Crystal	Space group	Case	Method	Remark	Effective mass of electrons [m0]
RuOs2P12 (ruthenium osmium phosphide)	P-1, no. 2	-	PBEsol	-	0.50
Ag3VSe4 (silver vanadium selenide)	P-43m, no. 215	-	AM05+U	doubtful	2.33
CuAgB2S4	I-4, no. 82	-	r2SCAN	-	0.52
CaPb2O5 (calcium lead oxide)	P-1, no. 2	-	PBEsol	-	0.32
TiSnPtS6	R3	sheet, 1 layer	r2SCAN+rVV10	-	0.97
Hf2PtS3Se3	Cm, no. 8	ultrathin sheet, 1-layer	optB88-vdW	doubtful	0.35
SnZrO3	P4mm	-	LDA	-	0.34
Ti3FeRu5Si3 (titanium iron ruthenium silicide)	Imm2, no. 44	-	r2SCAN+rVV10	doubtful: the gap is so narrow that the bands may be inverted	0.44
Fe4AsP3Se4	P1, no. 1	-	HSE06	-	2.87
Zn5Cd3Hg2Se2Te8	Pm, no. 6	-	r2SCAN	-	0.08
RbLiH2Br2Cl2	C2	-	HSE06	-	0.44
Cu3Sc2InO6 (copper scandium indium oxide)	C2/m, no. 12	-	PBEsol	-	0.76
AuAlSeS	Cm, no. 8	-	SG4	doubtful	0.30
NbS2H	R3m, no. 160	-	r2SCAN+D3(BJ)	-	0.72
γ-magnesium orthosilicate	-	-	mTASK	-	0.41
Cd2Zn3S2Te3	R3m, no. 160	-	r2SCAN	-	0.13